crystal & symmetry & case & theory & VBM depth below vacuum [eV] \\
\hline
Mg2Cd3Te5 & R3m & (11-20) surface, 9.2 Å film & PBEsol+D3 & 5.55 \\
ordered Mg$_{0.4}$Cd$_{0.6}$S(11$\bar{2}$0) slab & R$\bar{3}$m, No. 166 & slab thickness = 3.8 Å & HISS & 6.48 \\
LaO$_{2}$(010) slab & Amm2, No. 38 & slab thickness = 3.7 Å & HSE06 & 4.69 \\
At$_{4}$Ba$_{4}$Pb & - & thin (001)-oriented layer, ~11 Å thick, indexed on the ordered crystal's axes, outermost At replaced by Cl & HSE06 & 2.67 \\